PBEsol on r2SCAN+rVV10 geometries predicts that rutile TiO2 with 4 F for O and 1 Ti vacancy in 16 formula units (lowest arrangement found, stress-free, space group P1, the ideal rutile cell's axes a ≤ b) (remark: this method missed its lab check) has an optical relative permittivity parallel to a of 6.44, a bb component of the electronic dielectric tensor of 6.50 and a clamped-ion dielectric constant in the c direction of 7.61.
rev-vdW-DF2 predicts that O in place of one Ir atom 2.3 Å below the Al/Ir-terminated IrAl(110) surface (O relaxes off the site) (remark: this method missed its lab check on pure metals; metastable, as the impurity lies over 1 eV lower away from the site) has a substitution energy ΔE_sub (O reservoir: H2O gas minus H2, Ir reservoir: solid Ir) of 1.93 eV and an energy of the impurity at this site relative to the same kind of site 4.4 Å deep (negative means more stable here) of -0.30 eV.
optB88-vdW//rev-vdW-DF2 gives the reaction RuCl2(CO)3* + Si* → RuCl(CO)3* + SiCl* on Ru(0001) (remark: the same calculation in rev-vdW-DF2 missed its lab check; only an estimate, as no saddle converged; further bonds break past the saddle) an activation energy relative to the separately adsorbed reactants of 0.61 eV.
ωB97M-V//ωB97X-D3(BJ) gives the gas-phase ion-pair dissociation e⁻ + CHCl2Br → CHClBr⁺ + Cl⁻ + e⁻ (remark: not checked against measurements) a reaction threshold energy from thermochemistry at 0 K of 7.72 eV.